Crystal & Method & Remark & Segregation energy from the same defect in bulk NiSi (negative if bound) [eV] \\
\hline
diffusion of the pair of substitutional B and a vacancy on Si sites along the (011) twin boundary in MnP-type NiSi & RPBE & not checked against measurements & -0.41 \\